Simulation summary

pristine (-111) facet of m-ZrO2, surface Zr atom (bonded to 6 O, and to O of the adsorbate; 1.4 Å below the adsorbate-free surface's top heavy atom; one of 2 alike) beside reacted dicobalt hexacarbonyl tert-butylacetylene (rearranged), surface concentration Γ = 0.75 nm⁻² / HSE06 ΔSCF on r²SCAN+rVV10 geometries (remark: its lab check passed, but had no case like this; other products may be lower; less sure for a transition metal in a compound) / core-level Zr 3d5/2 binding-energy shift (relative to the substrate's own line) 0.11 eV